Simulation summary

Compound, Space group, Case, Method, Remark, Result
AlCu intermetallic, "P4/mmm, tetragonal", +1% biaxial strain in the (110) plane, DFT-PBE, without LO-TO splitting, highest Γ-point phonon frequency 242 cm^-1
AuBi intermetallic, "P3m1, trigonal", -, WC, -, "near-Fermi-level density of states (DOS, window half-width ≈ 0.4 eV) 0.472 states/eV per atom"
InAgO, P4/mmm, -, AM05, -, "near-Fermi-level density of states (DOS, window half-width ≈ 0.2 eV) 0.184 states/eV per atom; ⟨vF⟩ 6.456 10⁵ m/s"
Al3As2Sb, C222, -, PET-OMat-S+D3(BJ) (machine-learned potential), -, "polycrystalline longitudinal sound velocity 5.354 km s⁻¹; speed of sound (shear waves, polycrystal) 2.975 km s⁻¹; θD from elastic constants 338.4 K"
hafnium zirconium titanium selenide (HfZrTiSe6), -, "freestanding sheet, +0.75% biaxial strain in its plane", CHGNet 0.3.0 (machine-learned potential), -, strain energy 0.523 meV atom⁻¹; average in-plane stress (tensile positive) 0.273 N/m
SrMg3 intermetallic, "P6_3/mmc, hexagonal", +2.25% biaxial strain in the (0001) plane, MACE-MPA-0 (machine-learned potential), -, strain energy 2.974 meV atom⁻¹; avg. in-plane stress (+ = tension) 0.675 GPa
ordered Mg2Sn0.5Si0.5O4, "P3m1, trigonal", -, DFT-PBEsol, -, total (electronic + ionic) dielectric constant 10.8
molybdenum thallium telluride (Mo3TlTe3), "P6_3/m, hexagonal", -, DFT-PBE, -, calculated energy band gap 0.00 eV